amorphous oxide of Ga and Zn in the atomic ratio 1:5, Zn atom (bonded to 4 O; 3.59 Å from the defect) at interstitial H (charge -1; as H on metal; nearest metals Zn at 1.6 Å, Ga at 1.7 Å, Ga at 3.1 Å, Zn at 3.2 Å and Zn at 3.4 Å); HSE06 on r²SCAN geometries (remark: such values missed their lab check; a learned potential made the glass; usually not the lowest form at this charge); ⁶⁷Zn C_Q: 25.7 MHz
amorphous oxide of In and Zn in the atomic ratio 1:2, Zn atom (bonded to 5 O; 3.80 Å from the defect) at an O vacancy (charge +2; the missing O was bonded to 2 In and 2 Zn; nearest metals In at 2.2 Å, Zn at 2.2 Å, In at 2.3 Å, Zn at 2.8 Å and Zn at 3.4 Å); r²SCAN (remark: such values missed their lab check; a learned potential made the glass); ⁶⁷Zn C_Q: 25.8 MHz; EFG tensor asymmetry: 0.57
amorphous oxide of Ga and Zn in the atomic ratio 1:2, Zn atom (bonded to 4 O; 3.17 Å from the defect) at an O vacancy holding two H (charge 0; as two H on metals; the missing O was bonded to 1 Ga and 3 Zn; nearest metals Ga at 1.8 Å, Zn at 2.1 Å, Zn at 2.2 Å, Zn at 3.1 Å and Zn at 3.2 Å); HSE06 on r²SCAN geometries (remark: such values missed their lab check; a learned potential made the glass; includes a lasting rearrangement of the glass); ⁶⁷Zn C_Q: -21.2 MHz
amorphous In-Ga-Zn-O (In:Ga:Zn = 1:1:2), Zn atom (neighbours O at 1.85, 1.87 and 1.96 Å; nearest metal Zn at 2.94 Å; 2.37 Å from the defect) at an O vacancy (charge +2; the missing O was bonded to 4 Zn; nearest metals Zn at 1.9 Å, Zn at 2.2 Å, Zn at 2.4 Å, Zn at 2.7 Å and Zn at 2.9 Å); r²SCAN (remark: such values missed their lab check; a learned potential made the glass); ⁶⁷Zn C_Q: 51.6 MHz; EFG tensor asymmetry: 0.46